crystal & symmetry & system & functional & remark & result \\
\hline
a free-standing (101) film of 8 cation layers cut from polar orthorhombic (Pca21) HfO2 & - & polar axis c, bare & r²SCAN+rVV10 & not checked against measurements; it may have no barrier to the lower form; only metastable & ⟨d$_{bond}$⟩ in cation layer 1 from the P+ face 2.061 Å; ⟨d$_{bond}$⟩ in cation layer 2 from the P+ face 2.119 Å; ⟨d$_{bond}$⟩ in cation layer 3 from the P+ face 2.125 Å; ⟨d$_{bond}$⟩ in cation layer 4 from the P+ face 2.119 Å; ⟨d$_{bond}$⟩ in cation layer 5 from the P+ face 2.119 Å; ⟨d$_{bond}$⟩ in cation layer 6 from the P+ face 2.124 Å \\
2-atom Sb cluster on the bare α-Al$_{2}$O$_{3}$(0001) surface & - & most stable flat-lying geometry & r²SCAN+rVV10 & the flat form isn't level & minimum Sb–Sb distance within the cluster 2.58 Å; minimum distance to surface O atoms 2.18 Å; Q$_{Bader}$ of the cluster -0.02 e; m$_{s}$ of the cluster (Hirshfeld, net) 0.0 μ_B; metal–support adhesion energy of the whole cluster, with the free cluster held in its adsorbed shape (positive if bound) 1.48 eV \\
tetragonal Os$_{2}$Al$_{3}$ & No. 139 & orientation-averaged, single crystal, diffuse surface scattering (p = 0) & PBEsol + a Boltzmann size-effect model & not checked against measurements; its bulk resistivity comes from a calculation that missed its lab check & electrical resistivity as a 5 nm thin film at 295 K 42.7 μΩ cm; electrical resistivity as a 10 nm thin film at 295 K 32.1 μΩ cm; electrical resistivity as a 20 nm thin film at 295 K 26.4 μΩ cm; electrical resistivity as a 50 nm thin film at 295 K 23.0 μΩ cm \\
a-In–Ga–Zn–O with cation ratio In:Ga:Zn = 1:3:2 & - & 36 Ga atoms, undefected host, quenched structure no. 5 & DFT (r2SCAN) & not checked against measurements; a learned potential made the glass & initial-state Ga 1s XPS shift (std. dev. over atoms) 0.29 eV; most negative initial-state Ga 1s XPS chemical shift from the mean binding energy -0.78 eV; ΔBE_max(Ga 1s) (initial-state approximation, referenced to the site average) 0.58 eV \\